{"formula": "BaPt₂Al₂", "sg": "I4/mmm, tetragonal", "xc": "SevenNet-l3i5 (machine-learned potential)", "elastic constant C44 [GPa]": 30.37, "Poisson's ratio (Hill average)": 0.330, "longitudinal speed of sound in a polycrystal [km/s]": 3.147, "transverse speed of sound in a polycrystal [km/s]": 1.585, "elastic Debye temperature [K]": 188.8}
{"formula": "Ta₃W₃Mo", "sg": "R3m, rhombohedral", "xc": "EAM (force field)", "elastic constant C44 [GPa]": 101.3, "Poisson's ratio (Hill average)": 0.310, "longitudinal speed of sound in a polycrystal [km/s]": 4.818, "transverse speed of sound in a polycrystal [km/s]": 2.526, "elastic Debye temperature [K]": 329.7}